Q: What does HISS give for a non-defective Si-O bond near the SiO2-on-Al0.25Ga0.75N interface (polar faces) (1.6 Å into the amorphous SiO2 from interface 1, the metal face, (0001), of Al0.25Ga0.75N against SiO2, total charge 0, reaction: Si-O + H2O → Si-OH + H-O) (remark: one path at one site in one model; the molecule starts bonded to another atom; may include a change elsewhere in the stack; not checked against measurements)?
A: The Ea (forward) is 1.98 eV and the ΔE = E_final − E_initial is -1.16 eV.